{"compound": "dried amorphous SiO2, with strained, exposed Si and 1.4 free OH per nm²", "system": "surface O atom (bonded to Si, and to Hf of the adsorbate; 0.1 Å above the adsorbate-free surface's top heavy atom) beside reacted HfCp2Me2 (split into C11H13Hf (on O) and CH3 (on Si)), coverage 0.69 per nm²", "method": "PBEsol ΔSCF on r2SCAN+rVV10 geometries", "remark": "its lab check passed, but had no case like this; one small patch, and a learned potential made the glass; the surface is metastable, as it has a lower form; other products may be lower", "binding energy Eb of the oxygen 1s level with respect to the vacuum level of the surface without adsorbates (calibrated to one measured line) [eV]": 536.49, "O 1s chemical shift referenced to the substrate's own O 1s line [eV]": -1.69}